HSE12s run on ordered AlAs0.4Sb0.6 (space group Cm) finished: calculated band-gap energy = 1.6 eV
MACE-MPA-0 (machine-learned potential) run on MoZn3 (space group P63/mmc) finished: volume per atom = 14 Å^3/atom